Calculated properties

Crystal & Symmetry & Theory & Remark & Heat of formation [eV atom⁻¹] \\
\hline
Mg$_{3}$ZnS$_{4}$ & No. 166 & optPBE-vdW & - & -1.38 \\
ZnV$_{2}$N$_{4}$ & No. 227 & DFT-r2SCAN & - & -0.62 \\
Y3Ru2Zn & P4/mmm & DFT-r2SCAN & - & -0.39 \\
Ti$_{2}$SnS$_{5}$Se & No. 156 & rVV10 & - & -1.04 \\
Ga$_{3}$B$_{4}$P$_{7}$ & No. 119 & AM05 & doubtful: it includes the strain energy of another functional's geometry & -0.21 \\
Ca4ZnSe5 & R-3m & OFR2 & doubtful: it includes the strain energy of another functional's geometry & -1.78 \\
PbGe2Si2 & R3m & r²SCAN-L & doubtful: it includes the strain energy of another functional's geometry & 0.24 \\
Ga$_{2}$Al$_{2}$B$_{3}$Sb$_{7}$ & No. 119 & r²SCAN+D3(BJ)-ATM & - & 0.17 \\
CdGa4P4Se & R3m & r²SCAN+D3(BJ)-ATM & - & -0.52 \\
Ba$_{2}$MgSbO$_{6}$ & No. 225 & WC & doubtful: it includes the strain energy of another functional's geometry & -2.32 \\
Ti$_{2}$TaV$_{3}$C$_{4}$ & No. 5 & PET-OMat-S (machine-learned potential) & - & -0.66 \\
Se$_{2}$Br & No. 12 & DFT (LDA) & - & -0.23 \\